Simulation summary

With rev-vdW-DF2, we obtain for monoclinic HfSe2Te2Ti (C2/m) a crystallographic density Dx of 6.856 g/cc, a mean distance to the closest neighbouring atom of 2.668 Å, a length of lattice vector a of 14.31 Å, a unit-cell edge length b of 3.709 Å, a unit-cell parameter c of 6.487 Å and a β (conventional cell) of 115.9 °.
Calculations on FeS (P63/mmc) with DFT-r2SCAN yield an average DOS within approximately ±0.2 eV of the Fermi level of 0.830 states/eV per atom and an avg. Fermi velocity vF of 2.719 10⁵ m/s.
Calculations on tetragonal Cr2CuNi (P4/mmm) with DFT-PBEsol yield an average DOS within approximately ±0.4 eV of the Fermi level of 1.048 states/eV per atom, a largest local magnetic moment (spin contribution) of 1.454 μ_B, a magnetocrystalline anisotropy K per atom (K > 0 for an easy axis) of 0.021 meV/atom, a uniaxial magnetocrystalline anisotropy constant Ku (positive for easy axis) of 0.309 MJ/m³ and an orbital magnetic moment μL of the most magnetic species of -0.007 μ_B.
Calculations on monoclinic MnSi2Zr2 (C2/m) with HSE03 yield a mean atomic volume of 16.1 Å3/atom.
With DFT-PBEsol, we obtain for tetragonal Co4IrPtTi2 (P4/mmm) a formation energy per atom of -0.49 eV atom⁻¹.
With DFT-HSE06, we obtain for Ta3Ag (Pm-3n) a mean atomic volume of 17.7 Å3/atom.
Calculations on monoclinic As3WY (P21/m) ((001) in-plane biaxial strain of -0.5%) with DFT-r2SCAN yield an energy relative to the unstrained structure of 0.365 meV/atom and a direction-averaged in-plane stress σip (positive for tension) of -0.349 GPa.
Calculations on Ga4BPAs4 (Imm2) (-1% biaxial strain in the (100) plane) with BLYP yield a mean atomic volume of 22.2 Å3/atom.